When monoclinic Ti5In6 (No. 12) is calculated with DFT-PBEsol, the lattice parameter a is 8.460 Å, the b is 13.18 Å and the c-axis lattice parameter is 4.515 Å. We ran DFT (r2SCAN) on the Sn_In defect (site 6 of 6) in triclinic IrIn6Se2S (No. 1) (doped with 5.56% tin) (remark: doubtful: the average over energy may be far from the value at the Fermi level itself, and can even change the other way) and found that its average DOS within approximately ±0.4 eV of the Fermi level is 0.145 states/eV per atom. When hexagonal Ti6ZnTe2 (No. 189) is calculated with PET-MAD-S 1.6 (machine-learned potential), the lowest zone-center optical phonon frequency (negative if imaginary) is 103.3 cm^-1. We ran DD-RSH-CAM on CuBC4N4 (P-43m) and found that its calculated widest DOS gap near the Fermi level EF is 7.496 eV and its calculated energy of the lowest unoccupied state relative to the highest occupied state is 7.496 eV. We ran hybrid DFT (HSE06) on the Sn_In defect in orthorhombic Pt8In2P (No. 65) (substituted fraction x = 1/6) (remark: doubtful: it includes the strain energy of another functional's geometry) and found that its energy of substitution is -0.08 eV. We ran DFT (r2SCAN) on the Cu_Pd defect (next to 12 Pd) in cubic MnPd7 (No. 225) (substituted fraction x = 1/28) (remark: not the ground state; doubtful) and found that its net magnetic moment of the simulation cell (spin only) is 26.53 μ_B. When the neutral V_P defect in a sheet of ZnPS3 (30 atoms per supercell) is calculated with DFT-PBEsol (remark: doubtful), the E_vac − E_VBM is 5.16 eV. When tetragonal Ru2Ir3Zn (No. 123) is calculated with r²SCAN+SOC, the average DOS within approximately ±0.2 eV of the Fermi level is 0.682 states/eV per atom. We ran PBEsol+DMFT on the neutral V_Al defect (next to 8 Al and 6 Cr) in tetragonal Cr3Al4 (No. 139) (35 atoms per supercell) and found that its max. long-lived d moment (PM state) is 2.051 μ_B and its largest instantaneous d-shell magnetic moment is 2.698 μ_B. When a (110)-oriented film of Cs2NaTiBr6 (approximately 8 Å thick) is calculated with hybrid DFT (HSE06) (remark: doubtful: this k-mesh is coarse for a metal), the E_vac − E_VBM is 5.96 eV. When orthorhombic KRbCdSiS4 (No. 23) is calculated with WC, the average electron effective mass is 0.34 m_0. When the neutral V_Pd defect (12-fold site) in hexagonal Pd2Sn (No. 189) (27 atoms per supercell) is calculated with hybrid DFT (HSE06), the average DOS within approximately ±0.4 eV of the Fermi level is 0.243 states/eV per atom.